{"formula": "Fe₅CoNi₂", "sg": "I4/mmm, no. 139", "xc": "r2SCAN", "magnetization M [μ_B/atom]": 2.09}
{"formula": "Fe₅Ru₄Si₃", "sg": "Imm2, no. 44", "xc": "optPBE-vdW", "magnetization M [μ_B/atom]": 1.03}